Computed values

| crystal | symmetry | case | expt. | method | remark | surface energy γ [J m⁻²] |
|---|---|---|---|---|---|---|
| SrZn2Sb2(11-20) surface | No. 164 | 4.6 Å film | - | PET-OMat-S (machine-learned potential) | - | 0.34 |
| GeSi2N4(010) surface | No. 11 | 4.5 Å film | - | PBEsol | - | 2.75 |
| α-Ti(0001) surface | No. 194 | 9.3 Å film | Ti (P63/mmc): mean surface energy = 1.7 J/m² | PET-OMat-S (machine-learned potential) | - | 1.71 |
| Ag(111) surface | No. 225 | 12.0 Å film | Ag (Fm-3m): mean surface energy = 1.14 J/m² (crystal-vapor) | PBEsol | doubtful: it includes the strain energy of another functional's geometry | 0.99 |
| GeSiO4(010) surface | No. 7 | 5.1 Å film | - | PBE+D3 | doubtful: it includes the strain energy of another functional's geometry | 0.77 |
| LuNiP | F-43m | (110) surface, 10.2 Å film | - | PBEsol | - | 1.70 |
| CuPt-ordered InGaSb2 | R3m | (11-20) surface, 4.5 Å film | - | SevenNet-l3i5 (machine-learned potential) | - | 0.30 |
| NiSi | Pmmn | (001) surface, 9.4 Å film | - | PBE | doubtful: it includes the strain energy of another functional's geometry | 1.85 |
| zircon-type CaCrO4(110) surface | - | 5.2 Å film | - | PET-OMAD-S (machine-learned potential) | - | 0.44 |
| VSiC2(11-20) surface | No. 160 | 9.2 Å film | - | PBEsol | - | 2.32 |
| Ca2SnGe | Amm2 | (010) surface, 7.0 Å film | - | r2SCAN | - | 0.95 |
| SnS2(001) surface | No. 227 | 5.2 Å film | - | PBEsol | - | 0.38 |
| rock-salt SrS | Fm-3m | (001) surface, 9.0 Å film | - | r2SCAN | doubtful: it includes the strain energy of another functional's geometry | 0.45 |
| Mg5In(10-10) surface | No. 189 | 19.2 Å film | - | revPBE | doubtful: it includes the strain energy of another functional's geometry | 0.76 |
| AlSc4N5(100) surface | No. 87 | 6.9 Å film | - | PET-OMat-S (machine-learned potential) | - | 1.47 |
| Cd2SSe | R3m | (11-20) surface, 6.3 Å film | - | PBE+D4 | doubtful: it includes the strain energy of another functional's geometry | 0.51 |